- Sn2BiNbO6 (R3): rev-vdW-DF2 cell volume per atom 17.8 Å³ per atom
- TaReS2Te2 (Imm2), (110) surface, 5.1 Å film: PBE electronic density of states near the Fermi level (within about 0.2 eV) 0.722 states/eV per atom
- orthorhombic CdBi$_{2}$O$_{6}$ (Pmn2$_{1}$): MACE-MPA-0+D3(BJ) (machine-learned potential) Hill shear modulus 46.81 GPa, E$_{Hill}$ 120.6 GPa, highest zone-center phonon frequency of the computed cell 678.6 cm-1, Poisson's ratio ν$_{H}$ in the Hill approximation 0.288, longitudinal wave velocity of the polycrystalline aggregate 4.453 km s⁻¹, transverse acoustic velocity v$_{T}$ in polycrystalline form 2.428 km s⁻¹
- tetragonal WGeSi(110) slab (I4mm), 4.6 Å film: PBEsol electronic density of states near the Fermi level (within about 0.2 eV) 0.899 states/eV per atom
- AlAs, (10-10) film, about 14 Å thick, with P for the outermost As: PBEsol nearest-neighbor distance averaged over all atoms 2.396 angstrom, thickness t measured between outermost atomic centres 11.71 angstrom, separation between a replacement atom and the closest atom in the rest of the thin film 2.262 angstrom
- monoclinic InGa$_{2}$Al$_{2}$As$_{5}$ (Cm): LAK (remark: doubtful: it includes the strain energy of another functional's geometry) formation energy -0.51 eV per atom
- hexagonal TaMoCN(11$\bar{2}$0) slab (P$\bar{6}$m2), 7.2 Å film: PBEsol electron work function 3.77 eV
- trigonal Cu$_{2}$AlGaO$_{4}$ (P$\bar{3}$m1): PBE cell volume per atom 10.8 Å³ per atom
- orthorhombic WMo$_{2}$Si$_{6}$(001) slab (C222), 13.2 Å film: PET-OMAD-S+D3(BJ) (machine-learned potential) E$_{surf}$ 2.74 J/m2
- hexagonal TaMo$_{3}$S$_{8}$ (P$\bar{6}$m2), point defect Fe$_{Mo}$ (site 1 of 2), 1 in 9: PBE+D3(BJ) ΔE$_{sub}$ 2.82 eV
- monoclinic Na$_{2}$NiTiO$_{4}$ (P2/m), point defect v$_{Na}^{0}$ (site 1 of 2), 32-atom cell: vdW-DF-C09 (remark: doubtful: the cell's symmetry or starting geometry may have kept it from a lower structure) theoretical largest spacing between adjacent energy levels near the Fermi level 0.398 eV, theoretical electronic gap between occupied and empty levels 0.000 eV
- orthorhombic Zr$_{3}$Ti$_{4}$N$_{7}$ (Immm): LAK electronic density of states near the Fermi level (within about 0.4 eV) 0.393 states/eV per atom
- Pb4TeSSe2 (I4/mmm, tetragonal): PBEsol θ$_{D}$ from elastic constants 201.4 K
- Sb2S3 (C2/m), sheet, 2 layers: HSE03 theoretical band-gap energy 1.49 eV; vs measured: bulk Sb2S3 (antimonite, Pnma): band gap = 1.7 eV
- CuPt-ordered GaAlAs$_{2}$(11$\bar{2}$0) slab, 6.1 Å film: PBE+D3(BJ) conduction band minimum below the vacuum level 4.74 eV
- monoclinic Mg$_{2}$ZnSi$_{3}$N$_{6}$ (Cm): MACE-MPA-0 (machine-learned potential) formation energy -0.78 eV per atom